{"formula": "Cl6CsErMn", "sg": "P312", "xc": "r2SCAN+U+rVV10", "m_h (∥ ab) [m0]": 9.9, "effective hole mass along the crystallographic c axis [m0]": 18}
{"formula": "AlCuNiPt", "sg": "F-43m", "xc": "r2SCAN", "volume per atom [Å³/atom]": 12.6}
{"formula": "HfIr2Ta", "sg": "P4/mmm", "xc": "r2SCAN", "wavelength of the reflectance dip [nm]": 640, "reflectivity at the dip [%]": 43}
{"formula": "Ca2Pd3PtSi4", "sg": "P-4m2", "xc": "r2SCAN", "computed E_g (with SOC) [eV]": 0.00}
{"formula": "Br6InRb2Ti", "sg": "P21/c", "xc": "r2SCAN+U+rVV10", "net magnetic moment μ [μB per atom]": 0.00}
{"formula": "Y2ScCu2", "sg": "P4/mbm", "xc": "r2SCAN", "wavelength of the reflectance dip [nm]": 470, "reflectivity at the dip [%]": 32}
{"formula": "BaGa4Ni6", "sg": "P-6m2", "xc": "r2SCAN", "optical dielectric constant (real part, 633 nm)": -4.9, "absorptive part ε_2 of the complex permittivity for 633 nm light": 18}
{"formula": "Sr8Pd2Ga", "sg": "Cm", "xc": "r2SCAN", "Drude plasma frequency [eV]": 1.30, "root-mean-square Fermi velocity [×10⁵ m/s]": 2.29, "resistivity–mean free path product (ρλ) [×10⁻¹⁶ Ω m²]": 74.1, "min. plasma freq. [eV]": 1.27, "maximum plasma energy ħω_p [eV]": 1.34, "resistivity × MFP along the best axis [×10⁻¹⁶ Ω m²]": 70.1}